Simulation summary

crystal	space group	system	functional	remark	maximum zone-center phonon frequency (no LO-TO splitting) [cm⁻¹]
Bi₂CuRuO₆	R3	at 6 GPa	PBEsol	not the ground state; without LO-TO splitting	611
BaSrLa2Pt8	Immm	on the lattice of BaSrLa2Au8	r2SCAN	without LO-TO splitting	126
InZn₂	Cmcm	-	PBEsol	without LO-TO splitting	157
Ga₂Cs₂As₂O	C2/m	-	LDA	without LO-TO splitting	641
Ba₃OS₂	P3̄m1	-	HSE06	without LO-TO splitting	302
PbSn2ZnTe4	C2/m	-	PET-MAD-S 1.6 (machine-learned potential)	without LO-TO splitting	122
ZnSnAsSb	R3m	-	PBEsol	without LO-TO splitting	226
InCdAsTe	R3m	-	PET-OMat-S (machine-learned potential)	without LO-TO splitting	188
InScSb₂S₆	R3m	-	r2SCAN+rVV10	without LO-TO splitting	338
Hg₅S₂Se₂Te	I4̄m2	-	r2SCAN	without LO-TO splitting	242
CoRuY₄	I422	-	HSE06	without LO-TO splitting	186
Zn₂CsRbP₂	P3̄m1	-	PBEsol	without LO-TO splitting	317
MoW₄Ta₂	R3̄m	+0.8% uniaxial strain along [0001]	r2SCAN	without LO-TO splitting	240
Ag7Cu	Fmmm	-	PET-OMAD-S (machine-learned potential)	without LO-TO splitting	187
RuTi₃	Fm3̄m	-	PBEsol	without LO-TO splitting	227
ZnB₂O₄	C2/c	-	HSE06	without LO-TO splitting	1165
Nb₂Mg₂Se₇	C2/m	-	SevenNet-0 (machine-learned potential)	without LO-TO splitting	316
Bi₂Ni	C2/m	+1.6% uniaxial strain along [001]	PET-OMat-S (machine-learned potential)	without LO-TO splitting	202
InAgAu₄	C2/m	-	HSE06	without LO-TO splitting	149
RuLu₂LiO₆	P2₁/c	-0.8% uniaxial strain along [010]	r2SCAN	without LO-TO splitting	690
TiHfO	P3m1	-	PBEsol	without LO-TO splitting	454
Y2RuZn2	I4/mmm	-	PET-OMat-S (machine-learned potential)	without LO-TO splitting	194
Zn₃Ir₂	P3̄m1	-	PET-OMat-S (machine-learned potential)	without LO-TO splitting	253
TaV2N3	R32	-	PET-OMat-S (machine-learned potential)	without LO-TO splitting	659
MgO2	Pa-3	-4.5% biaxial strain in the (001) plane, other dimensions held	SevenNet-0 (machine-learned potential)	without LO-TO splitting	707
Al₂S₂Te	I4₁md	-	r2SCAN	without LO-TO splitting	480
CuIrZr	Cmcm	at 15 GPa	SevenNet-0 (machine-learned potential)	without LO-TO splitting	244
SnGa₂Sr₃Ge	Imm2	-	PET-OMAD-S (machine-learned potential)	without LO-TO splitting	249
YNiB2	Amm2	+2.25% uniaxial strain along [100]	r2SCAN	without LO-TO splitting	1020
PtSrSeO₆	P312	-	r2SCAN	without LO-TO splitting	707
AsP	P3̄m1	-	rVV10	without LO-TO splitting	396
RuSrBa₂S₆	I4/m	-	PBEsol	without LO-TO splitting	354